Calculated properties

* Ru GB diffusion in fcc Rh (along the Σ7 (321)[1̄11] symmetric tilt GB): RPBE (remark: the same calculation in r2SCAN missed its lab check; not relaxed in its magnetic state) segregation energy relative to the most stable site in bulk Rh (negative = favourable) -0.04 eV